Simulation summary

crystal & symmetry & system & functional & mean outward shift of the defect site's first shell of neighbours [Å] & largest shift of a host atom [Å] \\
\hline
Cu$_{2}$PtMn & No. 123 & neutral Pt vacancy, supercell size: 32 atoms & DFT-PBEsol & -0.037 & 0.061 \\
Mg2YBiO6 & R3 & neutral O vacancy (site 2 of 2), 40-atom cell & DFT-r2SCAN & 0.162 & 0.379 \\
Pt7Ag5 & Pmm2 & neutral Pt vacancy (site 2 of 5), 36-atom cell & DFT-r2SCAN & -0.048 & 0.093 \\
Ga$_{4}$InCu$_{3}$Ca$_{2}$ & No. 115 & neutral antisite Ga on the Ca sublattice, supercell size: 30 atoms & DFT-r2SCAN & -0.082 & 2.187 \\
Au3Ag2Bi3 & P63/mcm & neutral Au-on-Ag antisite, 32-atom cell & DFT-r2SCAN & -0.019 & 0.044 \\
Ir$_{2}$Ti$_{3}$Si$_{3}$ & No. 63 & neutral antisite Ti on the Si sublattice (next to 2 Ir and 7 Ti), supercell size: 48 atoms & DFT-r2SCAN & 0.088 & 0.123 \\
Pb3SnSSe3 & Amm2 & neutral Sn-on-S antisite, 32-atom cell & DFT-r2SCAN & 0.047 & 0.431 \\
AlGa$_{2}$LaMg & No. 119 & neutral Ga vacancy, supercell size: 25 atoms & DFT-r2SCAN & -0.129 & 0.365 \\